{"compound": "InGaZnO4 in the amorphous phase", "system": "O atom (bonded to 1 In and 2 Ga; 3.35 Å from the defect) at interstitial H (charge +1; as a hydroxyl; nearest metals Ga at 2.4 Å, Ga at 2.5 Å, In at 2.5 Å, In at 2.6 Å and Zn at 3.3 Å)", "method": "r2SCAN", "remark": "such values missed their lab check; a learned potential made the glass", "¹⁷O C_Q [MHz]": 5.11, "asymmetry parameter η of the electric field gradient tensor": 0.44}
{"compound": "one Zr atom on free-standing pristine monolayer 1H-MoTe2", "method": "RPBE on r²SCAN+rVV10 geometries", "remark": "not checked against measurements; the top is a crossing of two electronic states; assumes that the spin changes freely", "barrier to cross the sheet from its most stable binding site [eV]": 3.38}